Simulation summary

Compound & Symmetry & System & Functional & Remark & Result \\
\hline
COOH(ads) → CO(ads) + OH(ads) on mixed-terminated (Co/Si) CoSi$_2$(110) & - & - & optB88-vdW//rev-vdW-DF2 & not checked against measurements & reaction energy relative to isolated adsorbed species, without coadsorbate interactions -1.19 eV \\
a shorted capacitor of wurtzite AlN (0001) between Pd(111) electrodes & - & 8 cation planes thick, fcc Pd strained to fit the film, abrupt single-domain model, at the interface that the polarization points toward & r²SCAN+rVV10 & not checked against measurements & interfacial separation (outermost film cations to first electrode plane) 2.29 angstrom; interface-plane rumpling on the electrode side 0.12 angstrom; σ$_{Bader}$ (electrode half next to the interface) -6.36 e/nm²; average atoms-in-molecules (AIM) charge q(N) of the film's outermost nitrogen -2.35 e; maximum protrusion of film nitrogen beyond the film's outermost cations -0.62 angstrom \\
OH/H-terminated Si(100)-(2×1) (one of each per dimer, all OH on the same side of the dimer row) & - & reaction O-H* + SiH3(NiPr2) → O-SiH3* + HNiPr2 (first ligand exchange), 1.18 nm² supercell & r²SCAN+rVV10 & - & ΔZPE (adsorbed reactants → transition state) 0.04 eV; zero-point vibrational energy (ZPVE) correction to the transition state energy with respect to the isolated reactants 0.07 eV; ΔZPE_ads (pre-reaction state) 0.02 eV; ΔZPE (separated reactants → separated products) 0.05 eV \\
the aqueous equilibrium [GeF4(OH)(H2O)]⁻ ⇌ [GeF4(OH)2]²⁻ + H⁺ & - & - & r²SCAN-D4/SMD//B3LYP-D4 with 12 explicit outer waters & the same calculation in ωB97M-V/SMD missed its lab check; the method's mean absolute error on like measurements is 2.6 log units & dissociation constant (pKa, 25 °C) 4.8 \\
aqueous Ge(OH)2F-OSiH3 & - & before any attack on the bond shown by the dash & ωB97M-V/SMD//B3LYP-D4 & - & Wiberg bond index of the Ge–O bond to the leaving group 0.77; IAO charge on the central Ge atom 1.88 e; partial charge on the leaving oxygen from intrinsic atomic orbital analysis -0.97 e; HOMO energy level (E$_{HOMO}$) -11.279 eV; LUMO energy (may be a diffuse state) 0.424 eV \\
amorphous oxide of In and Zn in the atomic ratio 2:1 & - & O atom (bonded to 4 In; 3.82 Å from the defect) at an O vacancy (charge +2; the missing O was bonded to 3 In; nearest metals In at 2.2 Å, In at 2.2 Å, In at 2.8 Å, In at 3.3 Å and In at 3.6 Å) & HSE06 on r²SCAN geometries & such values missed their lab check; a learned potential made the glass; includes a lasting rearrangement of the glass & ¹⁷O quadrupolar coupling constant C_Q 2.86 MHz \\
amorphous In-Zn oxide (In:Zn = 1:3) & - & O atom (bonded to 1 In and 3 Zn at 1.95 to 2.09 Å), defect-free, quenched sample 2 & DFT (r2SCAN) & such values missed their lab check; a learned potential made the glass & ¹⁷O quadrupolar coupling constant C_Q -1.74 MHz; η$_Q$ 0.75 \\
CH$_3$CH$_2$CH$_2$ adsorbed on the Ru (10$\bar{1}$5) facet & - & - & rev-vdW-DF2 & - & shortest C-Ru distance (adsorbate C, surface Ru) 2.17 angstrom; shortest H-Ru distance (adsorbate H, surface Ru) 1.86 angstrom; max. C-C bond length (adsorbate) 1.52 angstrom; d(C–H) in the adsorbate 1.21 angstrom \\
low quartz (silica) & - & O self-interstitial, spin magnetic moments of 1 and 0 μB in charge states -1 and -2, respectively, metastable in charge state -1 & HISS & such values missed their lab check & luminescence band width at 0 K for capture of an electron by the defect with charge -1 0.76 eV; FWHM at 0 K of the luminescence from hole capture by a centre of charge -2 0.68 eV \\
clean TiN(100) & - & C atom (bonded to O and Ru) of intact adsorbed tricarbonyl(2,3-dimethylbutadiene)ruthenium, 0.86 nm⁻² coverage & r²SCAN ΔSCF on r²SCAN+rVV10 geometries & not checked against measurements & shift in carbon 1s binding energy, after adding the work function of the surface without adsorbates, from that of carbon bonded to oxygen and ruthenium in Ru(dmbd)(CO)$_3$ vapor -3.84 eV; initial-state part of the C 1s shift (relative to C bonded to O and Ru in gaseous Ru(dmbd)(CO)3, after adding the adsorbate-free surface's work function) -0.69 eV; final-state (screening) part of the C 1s shift (relative to C bonded to O and Ru in gaseous Ru(dmbd)(CO)3, after adding the adsorbate-free surface's work function) -3.15 eV \\
polar orthorhombic (Pca21) HfO2 with In on 6.25% of the cation sites and compensating vacancies on 1.56% of the O sites & - & stress-free, one quasi-random Hf30In2O63 cell & DFT (r2SCAN) & not checked against measurements & unit-cell dimension a 5.248 angstrom; b 5.040 angstrom; unit-cell dimension along the c axis 5.077 angstrom \\
gaseous CoCl2 & - & 10 Pa in 100 Pa N$_2$ & unimolecular rate theory on ωB97M(2)//PBE0-D3(BJ) & the same calculation in ωB97M-V missed its lab check on main-group rates; faster routes may be missing & log10 of the upper limit to the total single-step unimolecular decomposition rate in s⁻¹ at 100 °C -47.9; log10 of the upper limit to the total single-step unimolecular decomposition rate in s⁻¹ at 200 °C -34.3; log10 of the upper limit to the total single-step unimolecular decomposition rate in s⁻¹ at 300 °C -25.6; log10 of the upper limit to the total single-step unimolecular decomposition rate in s⁻¹ at 400 °C -20.1 \\
Al$_4$Sr$_{10}$Si$_6$O & #71 & r²SCAN geometry, a < b < c setting & r²SCAN + Boltzmann transport with a constant relaxation time & this method missed its lab check on Hall coefficients for a constant mean free path; the mean Hall coefficient's sign depends on the scattering that is assumed; so anisotropic that a polycrystal's value can lie far from the mean; numerically unsure, as it hardly conducts in one direction & ordinary R$_H$ (B ∥ a, B → 0, 295 K) -146 ×10⁻¹⁰ m³/C; weak-field ordinary Hall coefficient at 295 K with the magnetic field along the b axis -43.8 ×10⁻¹⁰ m³/C; R$_H$ (ordinary, B → 0, B ∥ c, T = 295 K, negative if electron-like) -2.12 ×10⁻¹⁰ m³/C; orientation-averaged normal Hall coefficient at 295 K (low field, negative for n-type conduction) -63.8 ×10⁻¹⁰ m³/C \\
GaN/SiO$_2$ heterostructure formed on the polar surfaces of GaN & - & Si atom (bonded to 3 O at 1.61 to 1.65 Å and 1 N at 1.74 Å; 2.2 Å from the defect's centre; 1.1 Å into the amorphous SiO2 from the interface at the N face (000-1) of GaN) at interstitial H (charge +1; 2.4 Å into the amorphous SiO2 from the interface at the N face (000-1) of GaN) in a stack & PBEsol ΔSCF on HSE06 geometries & atoms' shifts narrowly missed their lab check; one small model of the interface; the frozen core made Si's shifts 12% too large in test molecules & silicon 2p binding energy minus its average over the interior of the amorphous SiO$_2$ lacking the defect 0.57 eV; ΔE$_{init}$(Si 2p) relative to the mean binding energy inside defect-free a-SiO$_2$ 1.17 eV; Si 2p CLS, screening part (ref. mean line inside defect-free a-SiO$_2$) -0.60 eV \\
an isolated pair of neutral Fe and La atoms & - & lowest electronic state found, head-on collision, by centre-of-mass energy & scalar-relativistic PBE0 & not checked against measurements & distance of closest approach at 1 eV 1.669 angstrom; distance of closest approach at 3 eV 1.588 angstrom; distance of closest approach at 10 eV 1.451 angstrom; distance of closest approach at 30 eV 1.276 angstrom; distance of closest approach at 100 eV 1.054 angstrom; distance of closest approach at 300 eV 0.848 angstrom \\
the reaction Ta(CH3)2Cl2* → Ta(CH3)Cl2* + CH3* on Al-terminated Al3Ta(110) & - & - & harmonic transition-state theory on optB88-vdW//rev-vdW-DF2 & the same calculation in rev-vdW-DF2 missed its lab check on barriers & log10 of the forward rate constant in s⁻¹ at 200 °C 7.6; log10 of the forward rate constant in s⁻¹ at 300 °C 8.6; log10 of the forward rate constant in s⁻¹ at 400 °C 9.3; log10 of the reverse rate constant in s⁻¹ at 300 °C, per site at unit coverages 7.8 \\
ZnSe (zinc selenide) & #216 & (111) intrinsic stacking fault, 3% out-of-plane tensile strain, with work against the resulting constant stress counted in the energy & PBEsol on r²SCAN geometries & - & electron potential-energy step across the fault, towards the cation face 0.006 eV \\
Cl-covered Si(001)-2×1 & - & reaction GeH2(g) + Cl* → GeH2Cl* (insertion in a surface bond) at a surface Ge atom next to Si, 2.36 nm² cell & transition-state theory on HSE06-D3(BJ)//r²SCAN+rVV10 & not checked against measurements; a barrierless path may exist & log k (base 10, s⁻¹) referenced to the adsorbed state, T = 1000 °C 12.0 \\
one HCl molecule interacting with a free-standing graphene sheet with a naphthalene-shaped ten-atom vacancy whose 8 edge atoms are each bonded to one H atom & - & - & transition-state theory on RPBE-D3(0) on r²SCAN+rVV10 geometries & not checked against measurements; rough, by a factor of ten or more; no tunnelling & decadic logarithm of the sheet penetration rate (s⁻¹ per opening, from free gas at 1 bar, 25 °C) 6.8; decadic logarithm of the sheet penetration rate (s⁻¹ per opening, from free gas at 1 bar, 400 °C) 6.3 \\
dissociative electron attachment to gas-phase AlH$_2$(vinyl) yielding C$_2$H$_3$⁻ and neutral AlH$_2$ & - & - & r²SCAN-D4//ωB97X-D3(BJ) & not checked against measurements & thermochemical threshold at 0 K 3.13 eV \\
Cd + Hf system (two neutral atoms in free space) & - & lowest-lying state found, measured from the free-atom dissociation limit & scalar-relativistic MP2 & not checked against measurements; lacks spin-orbit coupling, which matters here & E$_{int}$ at R = 1.1 Å 159.4 eV; E$_{int}$ at R = 1.2 Å 103.8 eV; E$_{int}$ at R = 1.3 Å 68.30 eV; E$_{int}$ at R = 1.4 Å 45.39 eV; E$_{int}$ at R = 1.5 Å 30.52 eV; E$_{int}$ at R = 1.6 Å 20.77 eV \\
gas-phase dissociative ionization e⁻ + Cu(NEtMe) → Cu⁺ + NEtMe + 2 e⁻ & - & - & ωB97M-V//ωB97X-D3(BJ) & not checked against measurements & thermochemical threshold at 0 K 9.60 eV \\
SiIOCH(CH$_2$N(CH$_3$)$_2$)(CH$_3$) adsorbate on the Ni-terminated δ-Ni$_2$Si(100) slab (bulk lattice constants b < a < c) & - & - & optB88-vdW//rev-vdW-DF2 & the same calculation in rev-vdW-DF2 missed its lab check & formation energy (against CH4(g), NH3(g), H2O(g), SiH4(g), HI(g) and H2(g)) 0.14 eV \\
adsorbed Mo(HCl)NCl2 on β-phase Mo2N(001) with a mixed Mo–N termination & - & - & optB88-vdW//rev-vdW-DF2 & the same calculation in rev-vdW-DF2 missed its lab check; a bond is so stretched that an adsorbate may be little more than its pieces & formation energy referenced to solid Mo and gas-phase HCl, NH$_3$ and H$_2$ -3.69 eV \\